Simulation summary

[transition-state theory on r2SCAN+rVV10] TiN (100), bare, bis(tert-butylimido)bis(dimethylamido)molybdenum adsorbed on a full inhibitor layer of aniline (bound by aniline → C6H6N* + ½ H2; 4.5 per nm²), supercell area 1.78 nm², p_gas = 10 Pa (remark: not checked against measurements; its electronic state is in doubt; with estimated vibrations): log10 θ_eq of the intact molecule at 250 °C, neglecting reactions = -9.8
[PBE0-D3(BJ)//ωB97X-D3(BJ)] the gas-phase dissociative electron attachment e⁻ + MoBr(CO)3 → MoBr(CO)2⁻ + CO (remark: not checked against measurements): E_th (thermochemical, 0 K) = -0.49 eV
[r2SCAN on HSE06 geometries] GaP, Ga vacancy, charge -2, spin 1/2, about C3v symmetry, nucleus: P with 3 Ga at 2.32 to 2.34 Å, 3.64 Å from the atom with the most spin, mean of 3 alike: N↑ − N↓ in the atom's Voronoi cell = 0.037 electrons
[r2SCAN+rVV10] a-Si₃N₄ with 4.3 NH₂/nm² and 4.3 NH/nm², reaction N-H* + SiH3Cl → N-SiH2Cl* + H2, cell footprint 1.16 nm² (remark: its edge-sharing tetrahedra may be unusually reactive; one patch of a glass that a learned potential made; other bonds change too; the slab has a lower form): Si–N bond length of the newly formed bond in the product = 1.67 Å
[vdW-DF2] MeSO3H adsorbed on bare Mo(110), coverage 0.89 per nm², reacted: split into CH3SO (on Mo), O (on Mo) and OH (on Mo), 2 S-O bonds opened (remark: the same calculation in r2SCAN+rVV10 missed its lab check; other products may be lower): reactive chemisorption energy, gas-phase reference (negative = exothermic) = -6.11 eV
[ωB97M-V//ωB97X-D3(BJ)] the gas-phase dissociation WF5(NEtMe)⁻ → WF4(NEtMe) + F⁻ (remark: not checked against measurements): fragmentation energy at 0 K = 3.72 eV
[optB86b-vdW on r2SCAN geometries] Nb₂N (space group P-31m), Co replacing Nb (remark: not checked against measurements): Co impurity formation energy, referenced to bulk Co and bulk Nb = 2.42 eV
[r2SCAN+SOC] CaRh₆As₄ (space group P-6m2), r2SCAN-relaxed structure: a-axis ρ₀λ figure of merit in the constant-mean-free-path approximation = 19.2 ×10⁻¹⁶ Ω m², ρ₀λ product along c (constant mean free path approximation) = 20.0 ×10⁻¹⁶ Ω m², resistivity times electron mean free path (same λ for all states, from the directional mean of the conductivity) = 19.5 ×10⁻¹⁶ Ω m²